{"formula": "an As vacancy near the interface of Al2O3 on Ga-terminated GaAs(001)", "case": "4.7 Å into the GaAs from interface 1, the upper cation-terminated (001) face of GaAs against Al2O3, at a site bonded to 4 Ga", "xc": "HSE06", "remark": "one site in one model; a metastable level; a nearby site is lower; a lower state of another sort isn't counted; this method missed its lab check", "trap energy E_T − E_V for the +3/+2 transition, with respect to the GaAs valence band [eV]": 0.07, "distance below the GaAs CBM of the Fermi level at which charge states +3 and +2 have equal formation energy [eV]": 1.18, "(+3/+2) charge transition level above the a-Al2O3 VBM [eV]": 2.82, "E_CBM(a-Al2O3) − ε(+3/+2) [eV]": 2.62}
{"formula": "Ga vacancy near the HfO2/GaAs(110) interface", "case": "3.3 Å into the GaAs from interface 2, the lower (110) face of GaAs against HfO2, at a site bonded to 4 As", "xc": "HISS", "remark": "one site in one model; the defect moves or rebonds away from this site; the same calculation in HSE06 missed its lab check", "trap energy E_T − E_V for the +1/-2 transition, with respect to the GaAs valence band [eV]": 0.59}
{"formula": "interstitial H in the near-interface region of a pseudomorphic In0.5Ga0.5P/GaAs(001) heterostructure", "case": "4.2 Å into the GaAs from interface 1, bonded to 1 As + 1 Ga at charge +1, bonded to 1 Ga at charge -1", "xc": "TASK", "remark": "one site in one model; a metastable level in HSE06; its depth differs with its charge; the same calculation in HSE06 missed its lab check", "trap energy E_T − E_V for the 0/-1 transition, with respect to the GaAs valence band [eV]": 0.36}